Simulation summary

formula	space group	method	result
triclinic C₁₆H₁₄O₂S	P1̄	r2SCAN+rVV10	per-atom electron population of the occupied C(2p) states 2.8; band center ε_2p − E_VBM of occupied C states -4.91 eV; per-atom electron population of the occupied H(1s) states 0.7; band center ε_1s − E_VBM of occupied H states -5.71 eV; per-atom electron population of the occupied O(2p) states 4.5; band center ε_2p − E_VBM of occupied O states -4.08 eV
tetragonal Al₃InCu₂	P4̄m2	r²SCAN	per-atom electron population of the occupied Al(3p) states 2.2; centre of gravity of the occupied Al 3p states with respect to the Fermi energy -3.51 eV
tetragonal Pd₃LaB	P4mm	r²SCAN	per-atom electron population of the occupied La(5d) states 1.9; centre of gravity of the occupied La 5d states with respect to the Fermi energy -3.46 eV; per-atom electron population of the occupied La(4f) states 0.2; centre of gravity of the occupied La 4f states with respect to the Fermi energy -2.80 eV; per-atom electron population of the occupied Pd(4d) states 9.2; centre of gravity of the occupied Pd 4d states with respect to the Fermi energy -3.85 eV
tetragonal Ir₆MnTi	P4/mmm	r²SCAN	per-atom electron population of the occupied Ti(3d) states 2.8; centre of gravity of the occupied Ti 3d states with respect to the Fermi energy -2.66 eV; per-atom electron population of the occupied Mn(3d) states 5.6; centre of gravity of the occupied Mn 3d states with respect to the Fermi energy -2.86 eV; per-atom electron population of the occupied Ir(5d) states 7.9; centre of gravity of the occupied Ir 5d states with respect to the Fermi energy -3.42 eV
BaSrPtSi	R3m	r2SCAN+rVV10	per-atom electron population of the occupied Ba(5p) states 6.0; centre of gravity of the occupied Ba 5p states with respect to the Fermi energy -14.04 eV; per-atom electron population of the occupied Pt(5d) states 9.2; centre of gravity of the occupied Pt 5d states with respect to the Fermi energy -3.56 eV; per-atom electron population of the occupied Si(3p) states 3.5; centre of gravity of the occupied Si 3p states with respect to the Fermi energy -2.62 eV
orthorhombic Hg₂SbBr	Pmma	r2SCAN+rVV10	per-atom electron population of the occupied Br(4p) states 5.7; band center ε_4p − E_VBM of occupied Br states -2.03 eV
ZrPdAgIn	F-43m	r²SCAN	per-atom electron population of the occupied Zr(4d) states 3.0; centre of gravity of the occupied Zr 4d states with respect to the Fermi energy -2.27 eV; per-atom electron population of the occupied Pd(4d) states 9.3; centre of gravity of the occupied Pd 4d states with respect to the Fermi energy -3.31 eV; per-atom electron population of the occupied Ag(4d) states 9.7; centre of gravity of the occupied Ag 4d states with respect to the Fermi energy -5.54 eV
monoclinic In₅Ir₂La₄	P2/m	r²SCAN	per-atom electron population of the occupied La(5d) states 2.1; centre of gravity of the occupied La 5d states with respect to the Fermi energy -2.38 eV; per-atom electron population of the occupied La(4f) states 0.2; centre of gravity of the occupied La 4f states with respect to the Fermi energy -1.68 eV; per-atom electron population of the occupied Ir(5d) states 8.0; centre of gravity of the occupied Ir 5d states with respect to the Fermi energy -2.46 eV
trigonal Al₆Ga₈Zn	P3̄	r²SCAN	per-atom electron population of the occupied Al(3p) states 2.0; centre of gravity of the occupied Al 3p states with respect to the Fermi energy -4.28 eV
monoclinic BiPd₂Sc₂Sb	Pm	r²SCAN	per-atom electron population of the occupied Sc(3d) states 1.8; band center ε_3d − E_VBM of occupied Sc states -2.53 eV; per-atom electron population of the occupied Pd(4d) states 9.3; band center ε_4d − E_VBM of occupied Pd states -4.10 eV; per-atom electron population of the occupied Bi(6s) states 1.7; band center ε_6s − E_VBM of occupied Bi states -11.80 eV
monoclinic AlCsP₂O₇	P2₁/c	r²SCAN	per-atom electron population of the occupied O(2p) states 5.1; band center ε_2p − E_VBM of occupied O states -3.02 eV
monoclinic Sn₂Rb₂S₅	C2/c	r2SCAN+rVV10	per-atom electron population of the occupied Rb(4p) states 6.0; band center ε_4p − E_VBM of occupied Rb states -9.77 eV; per-atom electron population of the occupied Sn(5s) states 1.2; band center ε_5s − E_VBM of occupied Sn states -7.62 eV; per-atom electron population of the occupied Sn(5p) states 2.0; per-atom electron population of the occupied S(3p) states 4.8